DFT results

MACE-MPA-0+D3(BJ) (machine-learned potential) gives Ga4Te2SeS (P3m1) (-2.4% uniaxial strain along [11-20]) a volume per atom of 26 A^3/atom.